DFT results

a-GeSe2, one Kr atom, saddle point at a single cell's diffusion bottleneck, whose center is 2.23 Å from the closest atom of the guest-free glass, closest contact d(Kr–Se) = 3.14 Å by r2SCAN+rVV10 (remark: a learned potential made the glass) => net charge on the Kr atom by Bader partitioning -0.03 e, greatest distance moved by any atom of the glass 1.36 Å, E_strain (glass) 0.86 eV